- hexagonal gallium(III) nitride, Al at an interstitial site (Al_i), in the energetically most favorable arrangement on its migration route: hybrid DFT (HSE06) (remark: a rival form or path lies close; not checked against measurements) lowest eigenvalue of the elastic dipole tensor in charge state +1, with the Fermi level at the VBM (positive for lattice expansion) 11.1 eV, P_2 (principal elastic dipole components ordered P_1 ≤ P_2 ≤ P_3, positive = expansive), q = +1, E_F = E_VBM 18.5 eV, largest principal elastic dipole component, q = +1, Fermi level referenced to and set at the VBM (positive sign for lattice dilation) 35.6 eV
- 4H-silicon carbide (P63mc), F–vacancy complex (F_C–V_C), lowest-energy structure taken separately for each charge: DD-r2SCAN (remark: not checked against measurements) minimum principal component of the elastic dipole tensor for q = 0 (positive = expansive) -14.5 eV, middle principal value of the elastic dipole tensor P_ij at q = 0 (positive = expands the crystal) 13.1 eV, maximum eigenvalue of the elastic dipole tensor P_ij for q = 0 (positive = expansive) 19.8 eV
- beta-Ga2O3 (C2/m), C on O's site next to Li on Ga's site, in its lowest form at each charge: DD-r2SCAN (remark: not checked against measurements) lowest eigenvalue of the elastic dipole tensor in charge state +2, with the Fermi level at the VBM (positive for lattice expansion) 4.4 eV, P_2 (principal elastic dipole components ordered P_1 ≤ P_2 ≤ P_3, positive = expansive), q = +2, E_F = E_VBM 11.2 eV, largest principal elastic dipole component, q = +2, Fermi level referenced to and set at the VBM (positive sign for lattice dilation) 23.6 eV
- monoclinic HfO2 (P21/c), Si on Hf's site next to interstitial H, in its lowest form at each charge: DD-r2SCAN (remark: not checked against measurements) lowest eigenvalue of the elastic dipole tensor in charge state -1, with the Fermi level at the VBM (positive for lattice expansion) 6.2 eV, P_2 (principal elastic dipole components ordered P_1 ≤ P_2 ≤ P_3, positive = expansive), q = -1, E_F = E_VBM 12.2 eV, largest principal elastic dipole component, q = -1, Fermi level referenced to and set at the VBM (positive sign for lattice dilation) 15.5 eV
- diamond cubic silicon, vacancy–Cl complex (V_Si–Cl_i), lowest-energy structure taken separately for each charge: DD-r2SCAN (remark: the spin is unsure) lowest eigenvalue of the elastic dipole tensor in charge state +1, with the Fermi level at the VBM (positive for lattice expansion) 2.7 eV, P_2 (principal elastic dipole components ordered P_1 ≤ P_2 ≤ P_3, positive = expansive), q = +1, E_F = E_VBM 7.5 eV, largest principal elastic dipole component, q = +1, Fermi level referenced to and set at the VBM (positive sign for lattice dilation) 10.0 eV
- alpha-aluminium oxide, Pd on the Al site (Pd_Al), lowest-energy structure taken separately for each charge: hybrid DFT (HSE06) (remark: the supercell may bias an open shell's anisotropy; not checked against measurements) lowest eigenvalue of the elastic dipole tensor in charge state -1, with the Fermi level at the VBM (positive for lattice expansion) 10.8 eV, P_2 (principal elastic dipole components ordered P_1 ≤ P_2 ≤ P_3, positive = expansive), q = -1, E_F = E_VBM 20.8 eV, largest principal elastic dipole component, q = -1, Fermi level referenced to and set at the VBM (positive sign for lattice dilation) 20.8 eV
- 2H-aluminum nitride, Hf–vacancy complex (Hf_Al–V_Al), lowest-energy structure taken separately for each charge: DFT (r2SCAN) (remark: not checked against measurements) lowest eigenvalue of the elastic dipole tensor in charge state -1, with the Fermi level at the VBM (positive for lattice expansion) -4.2 eV, P_2 (principal elastic dipole components ordered P_1 ≤ P_2 ≤ P_3, positive = expansive), q = -1, E_F = E_VBM 21.4 eV, largest principal elastic dipole component, q = -1, Fermi level referenced to and set at the VBM (positive sign for lattice dilation) 22.8 eV
- beta-silicon nitride, Zn on the Si site (Zn_Si), lowest-energy structure taken separately for each charge: DD-r2SCAN (remark: not checked against measurements) lowest eigenvalue of the elastic dipole tensor in charge state -2, with the Fermi level at the VBM (positive for lattice expansion) 11.4 eV, P_2 (principal elastic dipole components ordered P_1 ≤ P_2 ≤ P_3, positive = expansive), q = -2, E_F = E_VBM 17.1 eV, largest principal elastic dipole component, q = -2, Fermi level referenced to and set at the VBM (positive sign for lattice dilation) 18.1 eV
- α-quartz silicon dioxide, vanadium on the Si site, lowest-energy structure taken separately for each charge: DD-r2SCAN (remark: not checked against measurements) lowest eigenvalue of the elastic dipole tensor in charge state +1, with the Fermi level at the VBM (positive for lattice expansion) -0.3 eV, P_2 (principal elastic dipole components ordered P_1 ≤ P_2 ≤ P_3, positive = expansive), q = +1, E_F = E_VBM 1.1 eV, largest principal elastic dipole component, q = +1, Fermi level referenced to and set at the VBM (positive sign for lattice dilation) 1.5 eV
- monoclinic IGZO (P2/m), Li–Zn complex (Li_Zn–Zn_Ga), ordered cation arrangement, most stable geometry at each charge q: DD-r2SCAN (remark: the supercell may bias an open shell's anisotropy; not checked against measurements) lowest eigenvalue of the elastic dipole tensor in charge state +1, with the Fermi level at the VBM (positive for lattice expansion) 4.9 eV, P_2 (principal elastic dipole components ordered P_1 ≤ P_2 ≤ P_3, positive = expansive), q = +1, E_F = E_VBM 5.3 eV, largest principal elastic dipole component, q = +1, Fermi level referenced to and set at the VBM (positive sign for lattice dilation) 10.7 eV
- cubic zinc telluride, H at an interstitial site (H_i), in the energetically most favorable arrangement on its migration route: DFT (r2SCAN) (remark: a rival form or path lies close; not checked against measurements) lowest eigenvalue of the elastic dipole tensor in charge state +1, with the Fermi level at the VBM (positive for lattice expansion) 5.0 eV, P_2 (principal elastic dipole components ordered P_1 ≤ P_2 ≤ P_3, positive = expansive), q = +1, E_F = E_VBM 5.0 eV, largest principal elastic dipole component, q = +1, Fermi level referenced to and set at the VBM (positive sign for lattice dilation) 6.8 eV